Computed values

crystal  space group  system  method  remark  result
Zn2Si2As3Sb  C2  germanium substituting for antimony (Ge_Sb), 1 out of 4  TASK  doubtful  M_tot per cell 0.336 Bohr magnetons; highest spin magnetic moment among all atomic sites 0.095 Bohr magnetons
intermetallic Ca2Pd4InSn  -  (10-10) slab, ~8 Å thick, outermost Ca replaced by Eu  HSE12s  -  computed band gap 0.00 eV
Nb4TeS7  P3m1  -  r2SCAN+D3(BJ)  -  cell volume per atom 20.4 Å³ per atom
intermetallic Co2PtNi2Al5(110) surface  P4/mmm  6.0 Å slab  vdW-DF2  doubtful: it includes the strain energy of another functional's geometry  γ_surf 1.21 J/m²
zirconium niobium carbide Zr4NbC5  R-3m  -  SG4  -  density of states N(E) averaged over approximately EF ± 0.4 eV 0.239 states/eV per atom
CsIF6  R-3  -  HISS  -  average electron effective mass 2.26 m₀
Cu4Zr2Te5S  Cm  -  GGA-PBEsol  -  energy of mixing ΔE_mix (reference states: Cu2ZrTe3 and Cu2ZrS3, both in space group C2/m) -2.872 meV/atom
intermetallic BaMg6Zn4  P-6m2  copper substituting for zinc (Cu_Zn) (8-fold site), 1 out of 12  r2SCAN+SOC  -  density of states N(E) averaged over approximately EF ± 0.4 eV 0.402 states/eV per atom
MgZnO2  Pna21  (100) surface, 5.7 Å film  PBEsol+D3  doubtful: it includes the strain energy of another functional's geometry  γ_surf 1.55 J/m²
intermetallic ZrIr  P21/m  neutral zirconium on the iridium site (Zr_Ir) (14-fold site), 32-atom cell, Ir-rich growth conditions  r²SCAN  -  defect formation energy 4.69 eV
WC-type NbN  P-6m2  platinum substituting for niobium (Pt_Nb), 1 out of 18  GGA-PBEsol  -  ΔE_sub 4.66 eV
CoFe2Se4  C2/m  (010) surface, 8.7 Å film  BEEF-vdW  -  density of states N(E) averaged over approximately EF ± 0.2 eV 0.702 states/eV per atom; spin polarisation in the vicinity of the Fermi level -29.16 %; highest spin magnetic moment among all atomic sites 1.854 Bohr magnetons
lanthanum fluoride LaF3  P63/m  zirconium substituting for lanthanum (Zr_La), 1 out of 12  DFT-LDA  -  M_tot per cell 1 Bohr magnetons; highest spin magnetic moment among all atomic sites 0.387 Bohr magnetons
yttrium zirconium arsenide YZrAs  P4/nmm  -  r2SCAN-L  doubtful: it includes the strain energy of another functional's geometry  ΔEf -1.05 eV per atom
scandium platinum germanide ScPtGe  Pnma  neutral platinum self-interstitial (Pt_i), periodic cell with 24 atoms  r²SCAN  -  displacement d_max of the most displaced host atom 0.640 angstrom
In3Ga2PSb4  Imm2  -  r²SCAN  -  ΔEf -0.22 eV per atom
intermetallic Hf3Co2Ga4  P-6  tin substituting for gallium (Sn_Ga) (9-fold site), 8.33% Sn doping  r²SCAN  -  density of states N(E) averaged over approximately EF ± 0.4 eV 0.440 states/eV per atom
nickel vanadium fluoride NiV2F12  P-1  2D form, 2-layer  HISS  -  computed band gap 4.04 eV
calcium platinum germanide Ca3Pt2Ge3  P21/m  neutral vacancy on the germanium sublattice (V_Ge) (9-fold site), periodic cell with 32 atoms  HSE  -  density of states N(E) averaged over approximately EF ± 0.4 eV 0.396 states/eV per atom
WPtAu  P4/nmm  (110) surface, 9.8 Å film  vdW-DF3-opt2  -  work function 5.19 eV
scandium tin oxide Sc2SnO2  I4/mmm  (100) face, 3.6 Å slab  GGA-PBEsol  -  γ_surf 0.96 J/m²
zirconium sulfide Zr3S  Cmcm  -  HSE  -  density of states N(E) averaged over approximately EF ± 0.4 eV 0.458 states/eV per atom
scandium platinum silicide Sc3Pt7Si4  P-1  -  HISS  -  density of states N(E) averaged over approximately EF ± 0.4 eV 0.262 states/eV per atom
barium lanthanum hafnium oxide Ba2LaHfO6  C2/m  scandium substituting for hafnium (Sc_Hf), 1 out of 4  GGA-PBEsol  -  ΔE_sub 2.96 eV